Relaxed structures from a DFT study of C on Si's site near the interface of SiO2 on 4H-SiC(11-20)

They can include metastable forms and reference structures, such as a clean host or a free molecule. Learned potentials proposed many of the starting structures, and made any amorphous part.

A periodic cell (C81H4O57Si105, charge +2), relaxed in r2SCAN:
247
Lattice="10.6618 0 0 0 10.0772 0 0.455 0.5969 26.1351" pbc="T T T"
C 8.068 2.092 0.537
C 6.423 9.528 0.496
Si 2.812 0.146 0.608
C 2.817 2.064 0.582
C 4.551 7.068 0.638
Si 6.347 7.605 0.597
Si 8.131 0.216 0.717
Si 4.562 5.176 0.693
C 10.043 7.207 0.727
C 1.092 9.496 0.736
Si 1.014 2.62 0.761
Si 6.306 2.717 0.775
C 0.926 4.517 0.771
C 6.327 4.579 0.802
Si 9.911 5.333 0.753
Si 1.172 7.64 0.876
Si 5.458 0.141 2.133
Si 9.011 2.722 2.133
Si 0.115 0.159 2.21
Si 3.687 2.659 2.175
C 3.679 4.545 2.229
C 7.257 7.117 2.192
Si 3.724 7.702 2.232
Si 9.039 7.76 2.222
C 3.683 9.604 2.18
C 9 9.648 2.241
C 0.108 2.045 2.257
C 5.45 2.025 2.259
C 9.015 4.616 2.251
Si 1.905 5.151 2.273
Si 7.236 5.223 2.283
C 1.984 7.024 2.365
Si 2.805 0.16 3.736
C 2.787 2.052 3.736
C 8.126 2.082 3.718
Si 6.374 7.727 3.748
C 1.027 9.6 3.749
C 6.353 9.61 3.711
Si 8.121 0.189 3.762
Si 1.008 2.671 3.787
Si 6.346 2.678 3.776
C 1.01 4.553 3.812
C 6.343 4.569 3.801
Si 4.571 5.195 3.768
Si 9.904 5.207 3.79
C 4.608 7.093 3.766
C 9.911 7.106 3.773
Si 1.034 7.711 3.815
Si 0.132 0.164 5.3
Si 5.459 0.163 5.274
C 0.123 2.053 5.323
C 5.458 2.055 5.312
Si 3.681 2.68 5.284
Si 9.014 2.69 5.285
C 3.683 4.568 5.312
C 9.014 4.575 5.324
Si 1.91 5.199 5.328
Si 7.239 5.206 5.321
C 1.92 7.093 5.343
C 7.25 7.1 5.298
Si 3.697 7.719 5.3
Si 9.021 7.728 5.309
C 3.686 9.607 5.287
C 9.013 9.618 5.298
Si 2.797 0.164 6.831
Si 8.126 0.17 6.838
C 2.793 2.058 6.831
C 8.123 2.062 6.836
Si 6.349 2.685 6.845
Si 4.577 5.205 6.845
C 4.584 7.098 6.838
C 9.913 7.103 6.848
Si 6.358 7.725 6.835
C 1.021 9.612 6.844
C 6.351 9.612 6.824
Si 1.018 2.685 6.854
C 1.02 4.571 6.869
C 6.351 4.572 6.861
Si 9.91 5.209 6.851
Si 1.028 7.724 6.864
C 5.457 2.06 8.391
C 10.786 2.063 8.403
Si 3.68 2.686 8.367
Si 9.014 2.691 8.376
C 3.689 4.573 8.391
C 9.02 4.577 8.39
Si 1.916 5.209 8.398
Si 7.247 5.211 8.386
C 1.919 7.102 8.399
C 7.25 7.103 8.376
Si 3.695 7.723 8.374
Si 9.025 7.728 8.383
C 3.686 9.611 8.376
C 9.015 9.617 8.379
Si 5.46 10.243 8.372
Si 10.79 10.248 8.386
C 2.786 2.059 9.904
C 8.119 2.065 9.925
Si 1.013 2.695 9.94
Si 6.347 2.692 9.924
C 1.03 4.579 9.945
C 6.36 4.576 9.935
Si 4.585 5.208 9.923
Si 9.918 5.214 9.918
C 4.591 7.099 9.905
C 9.923 7.106 9.921
Si 1.033 7.731 9.932
Si 6.367 7.727 9.912
C 1.015 9.622 9.931
C 6.348 9.616 9.917
Si 2.792 10.242 9.917
Si 8.124 10.247 9.917
Si 3.667 2.688 11.425
C 7.281 7.105 11.446
Si 3.705 7.716 11.436
C 5.441 2.064 11.48
C 10.774 2.084 11.512
Si 9.003 2.7 11.455
C 3.698 4.567 11.47
C 9.037 4.582 11.459
Si 1.932 5.218 11.479
Si 7.262 5.212 11.46
C 1.931 7.109 11.469
Si 9.055 7.738 11.46
C 3.68 9.606 11.463
C 9.01 9.626 11.455
Si 5.445 10.248 11.455
Si 10.786 10.261 11.474
C 2.742 2.041 12.921
C 4.648 7.046 12.918
C 8.078 2.047 13.007
Si 6.332 2.698 13.006
C 6.377 4.569 13.027
Si 4.601 5.166 13.015
Si 9.955 5.242 12.976
C 9.957 7.124 13.008
Si 6.391 7.735 12.961
Si 1.079 7.752 13.023
C 1.003 9.629 13.013
C 6.311 9.628 12.991
Si 2.769 10.238 12.996
Si 8.092 10.229 12.992
Si 1.016 2.741 13.054
C 1.089 4.633 13.058
Si 3.547 2.618 14.445
Si 3.872 7.676 14.432
Si 8.977 2.747 14.451
C 9.046 4.623 14.484
Si 7.299 5.301 14.506
C 7.266 7.16 14.511
Si 9.027 7.711 14.536
C 3.715 9.543 14.515
C 8.992 9.569 14.474
Si 10.705 10.232 14.515
C 5.357 2.027 14.612
C 10.726 2.051 14.579
C 3.734 4.504 14.617
Si 1.996 5.341 14.616
C 2.082 7.232 14.559
Si 5.487 10.201 14.594
H 8.508 9.95 15.383
H 2.885 2.079 15.65
O 0.969 5.082 15.843
O 4.771 7.26 15.762
O 3.074 9.496 15.823
O 5.523 2.682 15.855
O 6.45 4.985 15.868
Si 10.02 5.336 15.93
O 9.713 6.945 15.857
O 0.574 9.51 15.873
O 6.219 9.457 15.851
O 8.471 2.346 15.972
O 0.355 2.464 15.962
Si 4.995 4.293 16.026
Si 6.316 7.809 16.002
Si 1.775 8.433 16.008
Si 9.709 2.827 16.943
O 9.601 4.444 17.221
O 6.977 7.473 17.439
O 1.602 7.664 17.399
O 4.4 4.551 17.479
O 9.771 2.087 18.331
Si 7.125 8.147 18.93
Si 1.631 7.761 19.02
O 8.523 8.978 19.002
Si 4.589 4.262 19.063
O 5.759 9.007 19.076
O 3.213 7.978 19.305
O 4.221 2.737 19.358
O 6.126 4.454 19.491
O 0.511 8.838 19.488
O 3.628 10.386 19.584
O 1.314 6.397 19.841
Si 9.386 2.198 19.896
O 3.65 5.238 19.901
Si 4.341 8.99 19.85
O 7.845 2.591 20.088
Si 9.724 9.28 20.072
O 7.181 7.129 20.17
Si 3.423 1.709 20.289
O 1.862 2.087 20.297
O 9.731 0.754 20.467
O 10.263 3.265 20.718
Si 6.949 3.769 20.712
Si 2.411 5.699 20.824
Si 1.056 2.998 21.35
O 7.784 4.954 21.416
O 4.616 8.666 21.41
O 9.412 8.623 21.504
O 1.753 4.433 21.558
Si 7.118 6.409 21.615
O 3.94 1.627 21.82
O 5.983 3.18 21.85
O 2.962 6.681 21.991
O 5.571 6.311 22.103
Si 4.377 7.376 22.362
Si 5.138 2.164 22.744
O 1.049 2.236 22.792
O 7.896 7.153 22.822
Si 8.761 8.508 22.965
O 6.047 0.878 23.179
O 7.777 9.669 23.563
O 4.408 7.874 23.897
C 7.119 0.704 23.993
O 7.94 1.823 23.991
O 4.536 2.885 24.043
O 9.948 3.55 24.023
O 10.019 8.324 23.979
Si 0.821 3.04 24.174
O 2.175 3.963 24.368
O 7.569 4.456 24.442
Si 8.557 3.149 24.758
Si 3.616 3.645 25.112
O 6.426 10.628 25.337
Si 3.956 8.331 25.36
Si 10.319 8.98 25.409
O 4.292 5.078 25.52
Si 7.777 5.722 25.476
O 7.461 7.349 25.454
O 1.039 9.904 25.502
O 3.874 9.97 25.475
O 9.392 5.592 25.64
O 9.288 10.198 25.585
O 0.735 2.403 25.666
H 5.99 2.875 25.749
O 2.476 7.709 25.701
H 1.909 5.505 26.034

A periodic cell (C81H4O57Si105, charge +3, net moment 1 μB), relaxed in r2SCAN:
247
Lattice="10.6618 0 0 0 10.0772 0 0.455 0.5969 26.1351" pbc="T T T"
C 8.098 2.097 0.478
Si 2.779 0.146 0.622
C 2.824 2.058 0.587
C 4.512 7.06 0.642
C 6.279 9.556 0.648
Si 8.143 0.234 0.709
Si 4.552 5.155 0.707
C 10.02 7.201 0.71
Si 6.3 7.517 0.655
Si 1.021 2.633 0.757
Si 6.32 2.708 0.772
C 0.931 4.524 0.756
C 6.328 4.573 0.807
Si 9.914 5.332 0.764
C 1.049 9.509 0.754
Si 1.147 7.66 0.87
Si 9.027 2.731 2.147
Si 0.115 0.173 2.232
Si 3.677 2.663 2.19
C 3.672 4.545 2.231
C 7.247 7.116 2.207
Si 9.034 7.76 2.221
C 3.651 9.603 2.202
C 8.98 9.655 2.221
Si 5.384 0.174 2.328
C 5.457 2.033 2.269
C 0.115 2.054 2.251
C 9.018 4.618 2.252
Si 1.895 5.158 2.279
Si 7.24 5.21 2.305
Si 3.694 7.697 2.255
C 1.959 7.03 2.353
C 2.784 2.057 3.741
C 8.126 2.09 3.711
Si 2.772 0.167 3.771
Si 8.118 0.2 3.777
Si 1.002 2.683 3.798
Si 6.351 2.692 3.801
C 1.006 4.563 3.809
C 6.339 4.578 3.807
Si 4.562 5.197 3.784
Si 9.901 5.213 3.804
C 4.593 7.096 3.771
C 9.895 7.116 3.769
Si 1.019 7.715 3.821
Si 6.357 7.724 3.782
C 1.004 9.606 3.766
C 6.348 9.61 3.77
Si 0.121 0.173 5.322
Si 5.445 0.174 5.33
C 0.12 2.062 5.324
C 5.455 2.064 5.32
Si 3.674 2.688 5.301
Si 9.013 2.7 5.299
C 3.677 4.576 5.315
C 9.01 4.585 5.325
Si 1.901 5.206 5.34
Si 7.235 5.212 5.342
C 1.906 7.102 5.341
C 7.242 7.106 5.308
Si 3.682 7.724 5.316
Si 9.012 7.736 5.318
C 3.674 9.615 5.3
C 9.003 9.628 5.301
C 2.787 2.068 6.837
C 8.118 2.073 6.836
C 4.574 7.106 6.843
C 9.903 7.113 6.849
C 6.344 9.62 6.848
Si 2.785 0.174 6.851
Si 8.12 0.18 6.851
Si 1.01 2.694 6.868
Si 6.343 2.696 6.864
C 1.014 4.581 6.871
C 6.344 4.582 6.867
Si 4.569 5.212 6.859
Si 9.903 5.217 6.864
Si 1.018 7.733 6.872
Si 6.348 7.731 6.851
C 1.01 9.621 6.854
C 5.45 2.071 8.398
C 10.781 2.075 8.408
Si 3.672 2.696 8.38
Si 9.008 2.701 8.387
C 3.682 4.583 8.395
C 9.014 4.587 8.394
Si 1.908 5.218 8.407
Si 7.24 5.219 8.399
C 1.911 7.112 8.399
C 7.243 7.111 8.382
Si 3.685 7.733 8.382
Si 9.017 7.738 8.39
C 3.677 9.622 8.384
C 9.007 9.627 8.384
Si 5.451 10.254 8.392
Si 10.783 10.258 8.398
C 2.778 2.07 9.909
C 8.113 2.076 9.928
Si 6.341 2.701 9.934
C 1.023 4.59 9.949
C 6.353 4.586 9.94
Si 4.578 5.218 9.93
Si 9.912 5.223 9.925
C 4.585 7.11 9.906
C 9.917 7.116 9.922
Si 1.026 7.742 9.934
Si 6.36 7.737 9.918
C 1.007 9.634 9.938
C 6.342 9.627 9.928
Si 2.783 10.254 9.924
Si 8.119 10.257 9.924
Si 1.004 2.705 9.952
Si 3.658 2.701 11.431
C 7.278 7.114 11.446
Si 3.698 7.728 11.434
C 5.431 2.075 11.484
C 10.766 2.096 11.521
Si 8.996 2.709 11.461
C 3.692 4.579 11.473
C 9.03 4.593 11.464
Si 1.924 5.229 11.482
Si 7.257 5.221 11.463
C 1.926 7.12 11.464
Si 9.05 7.748 11.463
C 3.675 9.618 11.465
C 9.006 9.636 11.46
Si 5.438 10.258 11.46
Si 10.78 10.273 11.482
C 2.735 2.058 12.923
C 4.65 7.057 12.911
C 8.066 2.057 13.009
Si 6.327 2.712 12.995
C 6.37 4.579 13.032
Si 4.595 5.181 13.012
Si 9.951 5.253 12.978
C 9.955 7.134 13.01
Si 6.39 7.745 12.957
Si 1.072 7.767 13.012
C 0.999 9.643 13.021
C 6.312 9.638 12.992
Si 8.092 10.237 12.995
Si 2.763 10.256 12.991
Si 1.006 2.751 13.068
C 1.083 4.645 13.062
Si 3.529 2.641 14.442
Si 8.969 2.754 14.446
Si 3.875 7.692 14.416
C 9.043 4.632 14.486
Si 7.298 5.309 14.503
C 2.087 7.245 14.535
C 7.264 7.166 14.506
Si 9.025 7.721 14.537
C 3.719 9.567 14.503
C 8.988 9.576 14.48
Si 10.698 10.239 14.526
C 5.351 2.037 14.63
C 10.715 2.058 14.591
C 3.728 4.521 14.622
Si 1.985 5.358 14.612
Si 5.496 10.21 14.586
H 8.5 9.956 15.386
H 2.881 2.098 15.653
O 0.964 5.097 15.845
O 4.766 7.274 15.755
O 3.071 9.523 15.8
O 5.514 2.688 15.857
O 6.451 4.987 15.87
Si 10.015 5.344 15.931
O 9.705 6.953 15.865
O 0.569 9.499 15.884
O 6.216 9.469 15.852
O 8.435 2.365 15.963
O 0.327 2.469 15.991
Si 4.989 4.319 16.018
Si 6.312 7.821 15.979
Si 1.789 8.441 15.965
Si 9.668 2.84 16.938
O 9.591 4.454 17.23
O 1.721 7.617 17.335
O 6.968 7.499 17.425
O 4.429 4.565 17.494
O 9.645 2.087 18.331
Si 1.796 7.793 18.933
Si 7.199 8.211 18.871
O 8.657 8.944 18.912
Si 4.671 4.266 19.06
O 5.889 9.152 19.089
O 3.391 7.97 19.216
O 0.712 8.952 19.307
O 4.394 2.713 19.35
O 6.213 4.504 19.484
O 3.635 10.386 19.592
O 1.424 6.479 19.811
Si 4.446 9.032 19.814
Si 9.386 2.171 19.911
Si 9.908 9.265 19.91
O 3.701 5.167 19.954
O 7.206 7.201 20.123
Si 3.519 1.735 20.259
O 1.984 2.196 20.284
O 7.871 2.587 20.286
O 9.757 0.704 20.437
O 10.309 3.236 20.679
Si 7.017 3.875 20.74
Si 2.462 5.732 20.814
Si 1.105 3.051 21.32
O 9.787 8.443 21.306
O 7.861 5.073 21.419
O 4.688 8.706 21.387
O 1.712 4.521 21.564
Si 7.165 6.526 21.576
O 4.066 1.639 21.793
O 5.997 3.39 21.904
O 3.03 6.715 21.974
O 5.649 6.383 22.129
Si 4.427 7.429 22.349
Si 5.214 2.267 22.697
O 7.928 7.4 22.72
Si 9.048 8.54 22.706
O 1.082 2.271 22.759
O 6.358 1.016 22.935
O 8.286 10.053 22.872
C 7.608 0.996 23.223
O 8.182 1.978 23.803
O 4.423 7.926 23.888
O 10.088 8.389 23.918
O 10.076 3.727 23.993
O 4.628 2.759 24.095
Si 0.914 3.097 24.134
O 2.3 3.95 24.317
O 7.597 4.507 24.409
Si 8.703 3.321 24.74
Si 3.689 3.596 25.124
Si 3.929 8.342 25.351
Si 10.248 8.974 25.411
O 4.357 5.039 25.505
Si 7.757 5.747 25.495
O 7.434 7.372 25.459
O 3.855 9.981 25.478
O 0.758 2.459 25.621
O 0.871 9.996 25.552
O 8.995 10.011 25.555
H 6.019 2.837 25.746
O 9.368 5.582 25.66
O 2.436 7.751 25.669
O 6.303 10.6 25.686
H 1.917 5.512 26.019

A periodic cell (C81H4O57Si105, charge +3, net moment 1 μB), relaxed in r2SCAN:
247
Lattice="10.6618 0 0 0 10.0772 0 0.455 0.5969 26.1351" pbc="T T T"
Si 2.828 0.136 0.605
C 2.842 2.058 0.575
C 8.097 2.074 0.553
Si 6.353 7.575 0.631
C 6.472 9.485 0.596
Si 4.573 5.17 0.716
C 4.566 7.053 0.654
C 10.052 7.192 0.718
C 1.102 9.486 0.725
Si 8.159 0.199 0.77
Si 1.038 2.615 0.767
Si 6.319 2.694 0.785
C 0.944 4.51 0.771
C 6.339 4.56 0.809
Si 9.926 5.318 0.758
Si 1.184 7.638 0.88
Si 9.039 2.715 2.146
Si 5.452 0.14 2.154
Si 0.15 0.152 2.217
Si 3.703 2.651 2.182
C 3.695 4.534 2.24
C 7.277 7.092 2.206
Si 3.734 7.693 2.243
Si 9.058 7.741 2.228
C 3.689 9.596 2.187
C 0.136 2.036 2.262
C 5.467 2.016 2.271
C 9.037 4.603 2.256
Si 1.92 5.144 2.281
Si 7.255 5.203 2.296
C 9.039 9.629 2.253
C 1.995 7.015 2.366
Si 2.822 0.152 3.746
C 2.808 2.042 3.74
C 8.15 2.071 3.723
C 6.375 9.598 3.71
Si 8.147 0.179 3.773
Si 1.028 2.664 3.793
Si 6.366 2.667 3.786
C 1.03 4.544 3.816
C 6.363 4.556 3.809
Si 4.588 5.184 3.777
Si 9.924 5.197 3.796
C 4.625 7.082 3.771
C 9.931 7.095 3.776
Si 1.054 7.702 3.821
Si 6.392 7.714 3.757
C 1.048 9.591 3.756
Si 0.155 0.155 5.308
Si 5.483 0.154 5.283
C 0.147 2.044 5.328
C 5.482 2.045 5.32
Si 3.702 2.67 5.289
Si 9.036 2.681 5.292
C 3.706 4.558 5.318
C 9.037 4.566 5.329
Si 1.93 5.191 5.333
Si 7.259 5.196 5.327
C 1.941 7.084 5.346
C 7.272 7.091 5.302
Si 3.719 7.711 5.308
Si 9.044 7.719 5.315
C 3.709 9.598 5.291
C 9.034 9.609 5.305
Si 2.823 0.157 6.839
Si 8.152 0.162 6.847
C 2.818 2.05 6.836
C 8.149 2.054 6.842
Si 4.6 5.197 6.849
C 4.608 7.089 6.841
Si 6.383 7.717 6.842
C 1.045 9.604 6.849
C 6.376 9.603 6.829
Si 1.04 2.676 6.86
Si 6.372 2.677 6.853
C 1.046 4.563 6.874
C 6.376 4.564 6.866
Si 9.933 5.201 6.856
C 9.937 7.094 6.852
Si 1.053 7.717 6.871
C 0.152 2.056 8.408
C 5.484 2.052 8.398
Si 3.706 2.679 8.371
Si 9.041 2.684 8.382
C 3.717 4.565 8.393
C 9.048 4.569 8.396
Si 1.942 5.202 8.401
Si 7.274 5.203 8.388
C 1.946 7.095 8.403
C 7.278 7.095 8.379
Si 3.723 7.717 8.378
Si 9.053 7.721 8.39
C 3.713 9.604 8.38
C 9.042 9.609 8.385
Si 0.157 10.241 8.393
Si 5.488 10.235 8.38
C 2.815 2.051 9.908
C 8.149 2.057 9.933
Si 1.041 2.688 9.943
Si 6.377 2.685 9.927
C 1.061 4.572 9.949
C 6.391 4.568 9.936
Si 4.615 5.203 9.921
Si 9.949 5.206 9.921
C 4.622 7.092 9.904
C 9.953 7.098 9.925
Si 1.063 7.725 9.939
Si 6.397 7.72 9.916
C 1.045 9.615 9.935
C 6.379 9.609 9.924
Si 2.822 10.236 9.922
Si 8.155 10.239 9.926
Si 3.698 2.684 11.423
C 7.314 7.098 11.446
Si 3.736 7.711 11.432
C 5.472 2.057 11.487
C 10.805 2.077 11.516
Si 9.034 2.694 11.462
C 3.732 4.561 11.466
C 9.071 4.575 11.465
Si 1.965 5.214 11.478
Si 7.297 5.205 11.453
C 1.963 7.104 11.474
Si 9.088 7.731 11.467
C 3.713 9.601 11.466
C 9.043 9.619 11.463
Si 5.477 10.24 11.463
Si 10.818 10.254 11.48
C 2.78 2.038 12.921
C 4.681 7.044 12.909
C 8.108 2.039 13.024
Si 6.369 2.697 12.996
C 6.412 4.561 13.019
Si 4.637 5.167 13.001
Si 9.996 5.234 12.979
C 9.991 7.116 13.016
Si 1.109 7.75 13.028
Si 6.426 7.728 12.961
C 1.039 9.623 13.016
C 6.348 9.623 12.999
Si 2.803 10.238 12.997
Si 8.13 10.219 13.002
Si 1.05 2.736 13.05
C 1.128 4.628 13.06
Si 3.568 2.63 14.442
Si 3.898 7.675 14.416
Si 9.02 2.736 14.463
C 9.094 4.611 14.487
Si 7.356 5.289 14.484
C 7.302 7.145 14.507
Si 9.063 7.701 14.548
C 3.753 9.553 14.521
C 9.03 9.559 14.485
Si 10.744 10.223 14.519
C 10.771 2.042 14.572
C 3.772 4.506 14.601
Si 2.031 5.346 14.614
C 2.114 7.238 14.569
Si 5.54 10.183 14.609
C 5.389 2.018 14.661
H 8.55 9.941 15.395
H 2.914 2.09 15.65
O 4.786 7.23 15.733
O 6.52 4.942 15.839
O 1.014 5.088 15.848
O 3.122 9.507 15.823
O 0.423 2.459 15.945
O 5.539 2.684 15.875
Si 10.062 5.323 15.941
O 9.742 6.932 15.873
O 6.253 9.418 15.863
O 0.618 9.508 15.88
O 8.537 2.326 15.991
Si 5.034 4.339 15.998
Si 6.327 7.766 15.987
Si 1.826 8.443 16.027
Si 9.792 2.8 16.947
O 9.666 4.415 17.231
O 4.492 4.758 17.424
O 6.905 7.369 17.437
O 1.701 7.721 17.453
O 9.913 2.035 18.326
O 3.607 2.934 18.945
Si 6.879 8.056 18.919
Si 4.344 4.363 18.979
Si 1.447 7.997 19.041
O 5.455 8.818 18.968
O 8.178 9.009 19.043
O 10.807 8.924 19.239
O 2.802 8.701 19.529
O 7.816 2.758 19.739
O 5.759 4.249 19.711
O 3.49 5.49 19.733
Si 9.309 2.194 19.818
O 1.213 6.654 19.917
Si 4.261 9.158 19.996
Si 9.445 9.298 20.007
O 4.205 0.677 20.103
Si 3.314 1.989 20.21
O 6.976 7.041 20.163
O 1.711 1.862 20.334
O 9.383 0.747 20.476
Si 6.883 3.651 20.69
O 10.149 3.172 20.772
Si 2.279 5.776 20.772
Si 0.979 2.938 21.313
O 1.617 4.421 21.316
O 7.656 4.883 21.394
O 4.611 8.51 21.424
O 9.358 8.557 21.441
O 3.773 2.728 21.585
Si 6.982 6.327 21.61
O 6.318 2.737 21.901
O 2.871 6.604 22.04
O 5.473 6.163 22.18
Si 4.303 7.267 22.402
Si 4.941 2.316 22.613
O 1.061 2.256 22.792
O 7.786 7.139 22.78
Si 8.736 8.427 22.899
O 5.031 0.715 22.989
O 7.76 9.731 23.422
O 4.39 7.81 23.917
O 7.988 1.772 24.016
O 4.631 2.973 24.046
O 9.971 3.552 24.026
O 9.948 8.324 23.963
Si 0.855 3.053 24.172
C 7.541 0.589 24.285
O 2.212 3.969 24.344
O 7.584 4.43 24.455
Si 8.612 3.181 24.812
Si 3.642 3.664 25.116
O 6.647 10.498 25.244
Si 3.976 8.314 25.372
Si 10.315 8.957 25.402
O 4.296 5.097 25.539
Si 7.778 5.713 25.492
O 7.478 7.349 25.462
O 1.008 9.906 25.49
O 3.946 9.961 25.492
O 9.395 5.568 25.647
O 9.236 10.16 25.579
O 0.761 2.412 25.66
O 2.486 7.717 25.705
H 6.025 2.811 25.759
H 1.927 5.506 26.037

A periodic cell (C81H4O57Si105, charge +4), relaxed in r2SCAN:
247
Lattice="10.6618 0 0 0 10.0772 0 0.455 0.5969 26.1351" pbc="T T T"
C 8.106 2.119 0.467
Si 2.764 0.121 0.623
C 2.807 2.032 0.593
C 4.471 7.012 0.649
Si 6.268 7.48 0.627
C 6.055 9.401 0.609
Si 8.345 0.335 0.68
Si 4.531 5.123 0.714
C 9.995 7.174 0.722
Si 1.01 2.619 0.761
Si 6.299 2.694 0.767
C 0.916 4.508 0.764
C 6.318 4.556 0.817
Si 9.896 5.307 0.77
C 1.023 9.491 0.769
Si 1.124 7.64 0.879
Si 3.666 2.638 2.195
Si 9.023 2.74 2.179
C 3.653 4.518 2.242
C 7.218 7.096 2.203
Si 8.998 7.737 2.219
C 3.638 9.578 2.208
C 8.955 9.651 2.22
Si 5.399 0.15 2.313
Si 0.12 0.163 2.258
C 0.104 2.042 2.262
C 5.449 2.014 2.265
C 9.002 4.61 2.266
Si 1.88 5.139 2.286
Si 7.22 5.2 2.313
Si 3.675 7.67 2.258
C 1.936 7.012 2.362
C 2.772 2.036 3.75
C 8.11 2.08 3.722
Si 2.766 0.148 3.777
Si 8.093 0.194 3.789
Si 0.994 2.67 3.809
Si 6.33 2.678 3.802
C 0.989 4.549 3.82
C 6.321 4.561 3.817
Si 4.545 5.178 3.79
Si 9.885 5.205 3.814
C 4.573 7.077 3.779
C 9.871 7.109 3.773
Si 0.999 7.698 3.828
Si 6.337 7.707 3.781
C 0.991 9.589 3.784
C 6.333 9.594 3.789
Si 0.105 0.159 5.335
Si 5.432 0.155 5.336
C 0.105 2.048 5.334
C 5.44 2.047 5.326
Si 3.66 2.671 5.307
Si 8.999 2.688 5.309
C 3.659 4.558 5.325
C 8.992 4.572 5.336
Si 1.886 5.191 5.347
Si 7.217 5.198 5.347
C 1.887 7.086 5.35
C 7.223 7.09 5.315
Si 3.666 7.707 5.322
Si 8.991 7.724 5.324
C 3.659 9.597 5.311
C 8.987 9.616 5.307
C 2.77 2.051 6.846
C 8.102 2.058 6.846
Si 2.769 0.158 6.858
Si 8.102 0.165 6.858
Si 0.995 2.68 6.874
Si 6.328 2.681 6.867
C 0.997 4.566 6.882
C 6.327 4.566 6.877
Si 4.553 5.197 6.864
Si 9.887 5.205 6.87
C 4.557 7.09 6.851
C 9.886 7.099 6.857
Si 1.001 7.718 6.879
Si 6.33 7.716 6.857
C 0.994 9.606 6.866
C 6.328 9.604 6.86
C 5.433 2.054 8.407
C 10.764 2.059 8.417
Si 3.656 2.681 8.384
Si 8.993 2.687 8.391
C 3.666 4.567 8.405
C 8.997 4.572 8.405
Si 1.893 5.204 8.413
Si 7.226 5.206 8.402
C 1.895 7.097 8.408
C 7.228 7.096 8.39
Si 3.67 7.718 8.389
Si 9.002 7.724 8.397
C 3.662 9.606 8.394
C 8.992 9.612 8.393
Si 5.435 10.237 8.4
Si 10.767 10.243 8.407
C 2.762 2.054 9.918
C 8.097 2.06 9.938
Si 6.327 2.688 9.934
C 6.337 4.57 9.95
Si 4.563 5.205 9.935
Si 9.898 5.21 9.931
C 4.571 7.093 9.915
C 9.903 7.101 9.93
Si 1.012 7.727 9.942
Si 6.346 7.721 9.925
C 0.993 9.618 9.948
C 6.329 9.61 9.937
Si 2.768 10.238 9.932
Si 8.104 10.241 9.932
Si 0.989 2.691 9.955
C 1.008 4.574 9.959
Si 3.642 2.687 11.433
Si 3.685 7.712 11.443
C 5.415 2.057 11.493
C 10.751 2.08 11.531
Si 8.982 2.697 11.463
C 3.678 4.563 11.483
C 9.018 4.577 11.474
Si 1.911 5.215 11.489
Si 7.247 5.208 11.467
C 1.913 7.105 11.473
C 7.266 7.098 11.453
Si 9.039 7.733 11.471
C 3.662 9.602 11.474
C 8.992 9.62 11.468
Si 5.425 10.24 11.469
Si 10.766 10.258 11.491
C 2.721 2.04 12.934
C 4.638 7.043 12.921
C 8.054 2.038 13.022
Si 6.319 2.698 12.991
C 6.358 4.56 13.04
Si 4.585 5.163 13.021
Si 9.94 5.239 12.988
C 9.943 7.12 13.019
Si 6.382 7.726 12.966
Si 1.062 7.751 13.021
C 0.986 9.627 13.03
C 6.3 9.621 13
Si 2.751 10.239 12.997
Si 8.083 10.22 13.005
Si 0.99 2.739 13.071
C 1.072 4.629 13.071
Si 3.87 7.667 14.433
Si 3.513 2.627 14.451
Si 8.956 2.744 14.46
C 9.034 4.618 14.496
Si 7.291 5.293 14.514
C 2.078 7.235 14.545
C 7.254 7.15 14.516
Si 9.018 7.704 14.55
C 3.702 9.555 14.519
C 8.976 9.562 14.492
Si 10.691 10.222 14.538
C 10.705 2.041 14.605
C 3.719 4.504 14.632
Si 1.978 5.342 14.622
Si 5.498 10.187 14.6
C 5.33 2.012 14.658
H 8.493 9.944 15.399
H 2.869 2.079 15.664
O 4.758 7.257 15.769
O 3.061 9.516 15.803
O 5.518 2.669 15.861
O 6.441 4.966 15.876
O 0.957 5.082 15.853
Si 10.007 5.329 15.945
O 9.7 6.939 15.873
O 6.21 9.447 15.864
O 0.56 9.487 15.896
O 8.428 2.349 15.973
O 0.316 2.453 15.992
Si 4.978 4.301 16.036
Si 6.307 7.799 15.997
Si 1.777 8.428 15.984
Si 9.657 2.823 16.956
O 9.584 4.438 17.239
O 1.715 7.598 17.344
O 6.966 7.471 17.434
O 4.414 4.543 17.504
O 9.639 2.065 18.34
Si 1.786 7.764 18.949
Si 7.189 8.184 18.886
O 8.646 8.915 18.923
Si 4.655 4.238 19.075
O 5.876 9.122 19.092
O 3.38 7.937 19.224
O 4.373 2.684 19.348
O 0.7 8.924 19.316
O 6.198 4.474 19.49
O 3.621 10.355 19.589
O 1.409 6.445 19.814
Si 4.434 9.003 19.821
Si 9.373 2.145 19.923
Si 9.897 9.237 19.921
O 3.686 5.138 19.966
O 7.189 7.168 20.128
Si 3.502 1.703 20.259
O 1.967 2.163 20.289
O 7.857 2.56 20.291
O 9.744 0.677 20.444
O 10.295 3.209 20.692
Si 7.002 3.847 20.748
Si 2.445 5.702 20.825
Si 1.093 3.02 21.327
O 9.778 8.42 21.32
O 7.844 5.045 21.43
O 4.675 8.679 21.394
O 1.7 4.489 21.575
Si 7.143 6.496 21.584
O 4.052 1.605 21.792
O 5.981 3.362 21.911
O 3.008 6.691 21.979
O 5.627 6.353 22.135
Si 4.408 7.401 22.354
Si 5.195 2.236 22.698
O 7.902 7.383 22.72
Si 9.021 8.519 22.709
O 1.07 2.239 22.769
O 6.347 0.991 22.939
O 8.284 10.041 22.893
C 7.591 0.977 23.234
O 8.162 1.962 23.82
O 4.399 7.896 23.895
O 10.047 8.372 23.937
O 10.067 3.719 23.977
O 4.608 2.718 24.1
Si 0.901 3.078 24.134
O 2.286 3.925 24.329
O 7.577 4.504 24.392
Si 8.685 3.328 24.705
Si 3.678 3.565 25.127
O 7.408 7.336 25.435
Si 3.903 8.313 25.354
Si 10.206 8.932 25.431
O 4.343 5.006 25.512
Si 7.736 5.724 25.496
O 3.856 9.956 25.489
O 0.727 2.452 25.63
O 0.789 10.003 25.592
O 8.918 9.958 25.613
H 6.018 2.901 25.713
O 9.349 5.553 25.669
O 2.397 7.75 25.666
O 6.407 10.658 25.72
H 1.9 5.495 26.025
